DFT results

According to HSE06, the (10-10) surface of Ca6NiAs2 [P-62m] (20.4 Å film) has a density of states N(E) averaged over approximately E_F ± 0.2 eV of 0.380 states/eV per atom.

According to LDA, tetragonal SrZrPd2(110) surface [P4/mmm, tetragonal] (7.2 Å thick layer) (remark: doubtful) has a density of states N(E) averaged over approximately E_F ± 0.2 eV of 0.625 states/eV per atom.

According to PBEsol, hexagonal Sc2SbTe [P6_3/mmc, hexagonal] has a density of states N(E) averaged over approximately E_F ± 0.2 eV of 0.553 states/eV per atom, a VRH shear modulus G of 40.90 GPa, a Hill Young's modulus E_H of 103.1 GPa, a C11 of 109.2 GPa, a C12 of 45.61 GPa and a C13 of 55.40 GPa.

At the optB88-vdW level, a (001) film of Hf2PtAu (about 13 Å thick (on the ordered crystal's own axes), with Zr for the outermost Hf) shows a density of states N(E) averaged over approximately E_F ± 0.2 eV of 0.805 states/eV per atom.

According to HSE03, hexagonal Ti2SnN(11-20) surface [P6_3/mmc, hexagonal] (7.8 Å thick layer) has a density of states N(E) averaged over approximately E_F ± 0.2 eV of 0.418 states/eV per atom.

According to HSE06, Au2Cu3In [P-62m] has a density of states N(E) averaged over approximately E_F ± 0.2 eV of 0.279 states/eV per atom.

At the HSE06 level, monoclinic MgGa5(110) surface [C2/m, monoclinic] (3.7 Å thick layer) shows a density of states N(E) averaged over approximately E_F ± 0.2 eV of 0.361 states/eV per atom.

According to HSE06, tetragonal CaNiSi3 [I4mm, tetragonal] has a density of states N(E) averaged over approximately E_F ± 0.2 eV of 0.241 states/eV per atom.

According to LDA, a thin (100)-oriented layer of Ta4Ga2C (thickness t ≈ 7 Å (ordered-cell indices)) has a density of states N(E) averaged over approximately E_F ± 0.2 eV of 0.685 states/eV per atom.

According to r2SCAN, tetragonal Zr4N5(100) surface [I4/m, tetragonal] (14.4 Å thick layer) has a density of states N(E) averaged over approximately E_F ± 0.2 eV of 0.172 states/eV per atom.

According to HSE06+D3(BJ), monoclinic HfVS2Se2 [C2/m, monoclinic] (remark: doubtful: the cells may be in different spin or electronic states, so their differences needn't come from the stated change) has a density of states N(E) averaged over approximately E_F ± 0.2 eV of 0.220 states/eV per atom, an electron spin polarization in an energy window around E_F of 57.59 % and a largest single-site spin moment (m_max) of 1.620 μ_B.

According to HISS, a thin (001)-oriented layer of Sc2TaNbGe2 (with a thickness of about 15 Å) has a density of states N(E) averaged over approximately E_F ± 0.2 eV of 0.701 states/eV per atom.

According to r2SCAN, a thin (001)-oriented layer of VW (approximately 9 Å thick, {110} in cubic notation, with hafnium replacing the outermost vanadium) has a density of states N(E) averaged over approximately E_F ± 0.2 eV of 0.865 states/eV per atom.

According to r2SCAN, tetragonal TiTa2Ru4Al(110) surface [P4/mmm, tetragonal] (4.4 Å thick layer) has a density of states N(E) averaged over approximately E_F ± 0.2 eV of 0.666 states/eV per atom.

According to HISS, the (100) surface of CaCu2Al2 [I4/mmm] (4.1 Å film) (remark: doubtful) has a density of states N(E) averaged over approximately E_F ± 0.2 eV of 0.453 states/eV per atom.

At the r2SCAN level, monoclinic CaAuInGa(100) surface [C2/m, monoclinic] (5.2 Å thick layer) shows a density of states N(E) averaged over approximately E_F ± 0.2 eV of 0.548 states/eV per atom.